alpha-PbO2-type SiO2 (under an applied pressure of 8 GPa) was studied in PET-MAD-S 1.6+D3(BJ) (machine-learned potential), where its enthalpy relative to the Pa-3 structure equals -318.4 meV/atom.